First-principles data

trigonal ScGe2SbTe5 in No. 156 | MACE-MPA-0 (machine-learned potential) (remark: doubtful: it includes the strain energy of another functional's geometry) | formation enthalpy -0.42 eV/atom